DFT (r2SCAN) gives the (11-20) surface of RuCoNi (space group P3m1) (5.1 Å film) a density of states within about 0.2 eV of the Fermi level of 1.212 states/eV per atom, a spin polarisation near the Fermi level of -2.45 % and a largest spin moment on one atom of 2.036 μB.

r2SCAN+D3(BJ)-ATM predicts that a slab cut parallel to the (010) plane of ordered Sn0.5Si0.5O2 (about 10 Å thick ({110} on the underlying tetragonal axes), with Se for the outermost O) has a density of states within about 0.2 eV of the Fermi level of 0.145 states/eV per atom.

DFT (PBEsol) predicts that a (010)-oriented surface of Fe4Ni intermetallic (space group Fmmm, No. 69) (5.9 Å film) has a density of states within about 0.2 eV of the Fermi level of 0.971 states/eV per atom, a spin polarisation near the Fermi level of -38.05 % and a largest spin moment on one atom of 2.728 μB.

SCAN gives a (111)-oriented surface of scandium (Sc) (space group Fm-3m, No. 225) (8.1 Å film) a density of states within about 0.2 eV of the Fermi level of 2.143 states/eV per atom.

DFT (r2SCAN) gives a sheet of 4Hb-TaSe2 (space group P63/mmc) (3 layers) a density of states within about 0.2 eV of the Fermi level of 0.559 states/eV per atom.

WC predicts that a (0001) film of LiHg3 (about 7 Å thick, with Au for the outermost Hg) has a density of states within about 0.2 eV of the Fermi level of 0.350 states/eV per atom.

DFT (LDA) gives a (100)-oriented surface of WMo5 intermetallic (space group P2/m, No. 10) (5.4 Å film) a density of states within about 0.2 eV of the Fermi level of 1.234 states/eV per atom.

DFT (LDA) gives a (100)-oriented surface of palladium nickel germanide PdNiGe2 (space group Pmn2_1, No. 31) (7.1 Å film) a density of states within about 0.2 eV of the Fermi level of 0.475 states/eV per atom.

DFT (PBE) predicts that a (100)-oriented surface of LaAuAl3 intermetallic (space group I4mm, No. 107) (6.5 Å film) has a density of states within about 0.2 eV of the Fermi level of 0.599 states/eV per atom.

DFT (PBE) gives a (11-20)-oriented surface of ordered PdSe0.5Te0.5 (space group P-6m2, No. 187) (8.1 Å film) a density of states within about 0.2 eV of the Fermi level of 0.568 states/eV per atom.

DFT (PBE) gives a slab cut parallel to the (001) plane of NiCu intermetallic (about 8 Å thick ({311} on the underlying cubic axes)) a density of states within about 0.2 eV of the Fermi level of 1.233 states/eV per atom.

DFT (PBE) predicts that a (100)-oriented surface of niobium chromium carbide NbCr3C4 (space group C2/m, No. 12) (4.8 Å film) has a density of states within about 0.2 eV of the Fermi level of 0.615 states/eV per atom, a spin polarisation near the Fermi level of 34.75 % and a largest spin moment on one atom of 1.342 μB.

DFT (PBE) predicts that a (010)-oriented surface of MnFe2 intermetallic (space group Cmmm, No. 65) (6.0 Å film) (remark: doubtful) has a density of states within about 0.2 eV of the Fermi level of 1.345 states/eV per atom, a spin polarisation near the Fermi level of -16.20 % and a largest spin moment on one atom of 2.654 μB.

DFT (LDA) predicts that the (0001) surface of Al2Cu (space group P-3m1) (18.7 Å film) has a density of states within about 0.2 eV of the Fermi level of 0.387 states/eV per atom.

DFT (PBE) predicts that millerite (nickel(II) sulfide) (space group R3m, No. 160) has a density of states within about 0.2 eV of the Fermi level of 0.519 states/eV per atom.

RPBE predicts that a (110)-oriented surface of IrCoAl2 intermetallic (space group Fm-3m, No. 225) (12.4 Å film) has a density of states within about 0.2 eV of the Fermi level of 0.410 states/eV per atom.

DFT (LDA) predicts that CoNiAsI (space group P3m1, No. 156) has a density of states within about 0.2 eV of the Fermi level of 0.862 states/eV per atom and a mean Fermi velocity of 3.102 10⁵ m/s.

DFT (PBEsol) predicts that a (11-20)-oriented surface of cobalt nickel arsenide CoNiAs2 (space group P-3m1, No. 164) (3.6 Å film) has a density of states within about 0.2 eV of the Fermi level of 0.555 states/eV per atom.

LDA (VWN) gives palladium(II) bromide (PdBr2) (space group R-3m, No. 166) a density of states within about 0.2 eV of the Fermi level of 1.600 states/eV per atom and a mean Fermi velocity of 2.385 10⁵ m/s.

DFT (LDA) gives the (100) surface of Pd2SnGe (space group Pmn21) (3.6 Å film) (remark: doubtful) a density of states within about 0.2 eV of the Fermi level of 0.768 states/eV per atom.

DFT (PBE) predicts that a (001)-oriented surface of beta-zirconium monosilicide (space group Cmcm, No. 63) (13.1 Å film) has a density of states within about 0.2 eV of the Fermi level of 0.347 states/eV per atom.

BLYP gives ThSi2-type barium digermanide a density of states within about 0.2 eV of the Fermi level of 0.387 states/eV per atom.

WC gives a (001)-oriented surface of Pt3Pd2 intermetallic (space group C2/m, No. 12) (4.4 Å film) a density of states within about 0.2 eV of the Fermi level of 1.982 states/eV per atom.

DFT (PBE) predicts that a (11-20)-oriented surface of titanium gallium arsenide Ti2GaAs3 (space group P-6m2, No. 187) (7.2 Å film) has a density of states within about 0.2 eV of the Fermi level of 0.478 states/eV per atom.